compound  space group  case  theory  remark  result
BeCdGe₂P₄  I-4  Pm_Cd  r2SCAN with HSE06 band edges  4f levels left out  E(+/-) - E_VBM 1.27 eV; E_CBM - E(+/-) 0.45 eV
Ba3Lu4O9  R3  Lu on Ba's site, site 3a at 0 0 0.16  r2SCAN with HSE06 band edges  further charges may be stable  E(+/-) - E_VBM 4.90 eV; E_CBM - E(+/-) 0.10 eV
monoclinic Bi₄Ti₃O₁₂  -  Ti_Bi, site 2a at 0.45 0.25 0.74  HSE06  -  E(+/0) - E_VBM 2.64 eV; E_CBM - E(+/0) 1.19 eV
K₂(OH)Br  P2₁/m  Se_Br  HSE06  -  E(3+/2+) - E_VBM 0.73 eV; E_CBM - E(3+/2+) 4.44 eV; E(2+/0) - E_VBM 1.29 eV; E_CBM - E(2+/0) 3.88 eV; E(0/-) - E_VBM 2.52 eV; E_CBM - E(0/-) 2.65 eV